DFT results

With r2SCAN+D3, we obtain for Eu2Bi2Te2S3 (space group P-3m1, no. 164) a maximum local magnetic moment of 6.79 μB, a net magnetization of 0.62 T, an absolute spin polarisation at the Fermi level of 78 % and an energetic preference for ferromagnetism over the lowest-lying alternative ordering of 0.0 meV per magnetic atom.
Calculations on La5As3Te (space group P63/mcm, no. 193) with DFT (r2SCAN) yield a maximum local magnetic moment of 0.37 μB, a net magnetization of 0.11 T, an absolute spin polarisation at the Fermi level of 32 % and an energetic preference for ferromagnetism over the lowest-lying alternative ordering of 25 meV per magnetic atom.
Calculations on Lu2CuCoO6 (space group P21/c, no. 14) with DFT (r2SCAN) yield a maximum local magnetic moment of 0.87 μB, a net magnetization of 0.23 T and an energetic preference for ferromagnetism over the lowest-lying alternative ordering of 61 meV per magnetic atom.
With r2SCAN+U, we obtain for BaFe2O4 (space group Imm2, no. 44) a maximum local magnetic moment of 3.65 μB, a net magnetization of 0.00 T and an energetic preference for ferromagnetism over the lowest-lying alternative ordering of -317 meV per magnetic atom. In experiments on BaFe2O4 (Cmc21), the ordered moment is 4.58 μB (for Fe).
Calculations on V3AuN (space group Pm-3m, no. 221) with DFT (r2SCAN) yield a maximum local magnetic moment of 1.11 μB, a net magnetization of 0.00 T, an absolute spin polarisation at the Fermi level of 0.0 % and an energetic preference for ferromagnetism over the lowest-lying alternative ordering of -59 meV per magnetic atom.
With hybrid DFT (HSE06), we obtain for Li2CoBr2Cl2 (space group Cmmm, no. 65) a maximum local magnetic moment of 2.67 μB, a net magnetization of 0.00 T and an energetic preference for ferromagnetism over the lowest-lying alternative ordering of -2 meV per magnetic atom.
With DFT (r2SCAN), we obtain for Ti4VAlTe2 (space group I4/mcm) a maximum local magnetic moment of 1.40 μB, a net magnetization of 0.00 T and an absolute spin polarisation at the Fermi level of 0.0 %.
Calculations on Eu3GaO6 (space group Cmc21) with DFT (r2SCAN) yield a maximum local magnetic moment of 5.96 μB, a net magnetization of 1.49 T and an energetic preference for ferromagnetism over the lowest-lying alternative ordering of 4 meV per magnetic atom.